According to PBEsol, neutral Li<sub>i</sub> in orthorhombic RbHg<sub>2</sub>F<sub>5</sub> (Immm, orthorhombic) (32-atom supercell, referenced to the pure elements) has a formation energy of -3.21 eV. At the HSE06 level, a neutral Cu interstitial in CsBeBr3 (R3m) (35-atom cell, from the pure elements) (remark: doubtful: it includes the strain energy of another functional's geometry) shows a formation energy of 2.50 eV. According to BEEF-vdW, neutral H<sub>i</sub> in tetragonal SrIn<sub>4</sub>Ga<sub>3</sub> (P4/mmm, tetragonal) (32-atom supercell, referenced to the pure elements) (remark: doubtful: it includes the strain energy of another functional's geometry) has a formation energy of 1.00 eV. According to PBEsol, neutral Mn<sub>Ga</sub> in tetragonal MnGaAl (P4<sub>2</sub>/mmc, tetragonal) (24-atom supercell, referenced to the pure elements) has a formation energy of 1.63 eV. At the SOGGA level, neutral Va<sub>Al</sub> (next to 9 Al and 3 Ni) in monoclinic NiCuAl<sub>2</sub> (Cm, monoclinic) (36-atom supercell, referenced to the pure elements) (remark: doubtful: it includes the strain energy of another functional's geometry) shows a formation energy of 1.66 eV. According to optPBE-vdW, neutral Pb<sub>Zn</sub> in monoclinic Pb<sub>3</sub>Zn<sub>2</sub>S<sub>5</sub> (C2/m, monoclinic) (30-atom supercell, referenced to the pure elements) (remark: doubtful: it includes the strain energy of another functional's geometry) has a formation energy of 0.16 eV. At the SevenNet-l3i5 (machine-learned potential) level, neutral Va<sub>As</sub> (site 2 of 3) in monoclinic In<sub>5</sub>GaP<sub>3</sub>As<sub>3</sub> (Cm, monoclinic) (36-atom supercell, referenced to the pure elements) shows a formation energy of 2.27 eV. At the SevenNet-0 (machine-learned potential) level, a neutral O vacancy in SrZnO2 (P3121) (36-atom cell, from the pure elements) shows a formation energy of 4.43 eV. According to r2SCAN+SOC, neutral Va<sub>Te</sub> (site 2 of 2) in monoclinic Hf<sub>3</sub>PtS<sub>4</sub>Te<sub>4</sub> (P2/m, monoclinic) (24-atom supercell, referenced to the pure elements) (remark: doubtful: it includes the strain energy of another functional's geometry) has a formation energy of 2.64 eV. According to r2SCAN+D3(BJ)-ATM, a neutral As vacancy (site 2 of 4) in In5GaP2As4 (P3m1) (48-atom cell, from the pure elements) (remark: doubtful: it includes the strain energy of another functional's geometry) has a formation energy of 2.81 eV. According to HSE06, neutral Sn<sub>i</sub> in trigonal ZrSn<sub>2</sub>O<sub>6</sub> (P-31m, trigonal) (27-atom supercell, referenced to the pure elements) (remark: doubtful: it includes the strain energy of another functional's geometry) has a formation energy of 6.26 eV. At the WC level, neutral Va<sub>Ta</sub> (site 2 of 2) in tetragonal ZrTa<sub>3</sub>C<sub>4</sub> (I4/mmm, tetragonal) (32-atom supercell, referenced to the pure elements) (remark: doubtful: it includes the strain energy of another functional's geometry) shows a formation energy of 5.35 eV.